formula & system & functional & remark & thickness coupling coefficient kt² [%] \\
\hline
wurtzite Zn0.67Mg0.33O with substitutional Na on 8.33% of cations, charge-compensated by O vacancies on 4.17% of the O sublattice & zero pressure, one Zn28Mg16Na4O46 SQS & DFT (r2SCAN) & not checked against measurements & 15.1 \\